DFT results

| Compound | Space group | Method | Remark | Result |
|---|---|---|---|---|
| Fm-3m Rb2S(111) on P42/m La2Pd2O5(110) | - | r²SCAN+rVV10 | - | work of separation 0.957 J/m²; shortest distance across 2.71 Å; interface dipole 0.304 eV |
| Mg(0001)/1L-PdS2 junction | - | r²SCAN+rVV10 with HSE06 band edges | the sheet didn't stay whole; this method failed a lab check: a barrier's change between two contacts, against spectra | electron barrier 0.659 eV; hole barrier 1.58 eV |
| Fm-3m Pd(110) on F-43m CuCl(110) | - | r²SCAN+rVV10 | this method failed a lab check: work of separation | work of separation 1.64 J/m² |
| double perovskite Sr2AlSbO6 | - | r²SCAN+rVV10 | - | work of adhesion to Ag(001) by r2SCAN+rVV10 1.20 J/m²; wetting ratio with Ag(001) by r2SCAN+rVV10 0.47 |
| Li(100) on top of MnAl(001), lattice match 2 | - | r²SCAN+rVV10 | - | work of separation 2.07 J/m²; shortest distance across 2.72 Å; contact potential -1.44 eV |
| Sm(0001) on top of hexagonal MoS2(0001) | - | r²SCAN+rVV10 | this method failed a lab check: work of separation | work of separation 1.65 J/m² |
| TbMg(110) on top of tetragonal PbTiO3(100) | - | r²SCAN+rVV10 | this method failed a lab check: work of separation | work of separation 2.58 J/m² |
| WSi2N4 on ZrSe3 | - | r²SCAN+rVV10 | - | binding energy 18.4 meV/Å²; spacing 3.42 Å; interface dipole -0.0844 eV |
| Ru3Ag on amorphous ZrO2 | - | r²SCAN with HSE06 band edges | a learned potential made the glass; doubtful | hole barrier 3.72 eV |
| TiSi2(001) [Fddd] on top of SnSe(100) [Pnma] | - | r²SCAN+rVV10 | this method failed a lab check: work of separation | work of separation 0.848 J/m² |
| La2Pd2O5(100) on top of Al4C3(0001) | - | r²SCAN+rVV10 | - | work of separation 1.16 J/m²; shortest distance across 1.80 Å; interface dipole -0.589 eV |
| Ca1 La5 Te8 | I-4 | r²SCAN | - | mass that the first step takes up as Mg 2.8 % |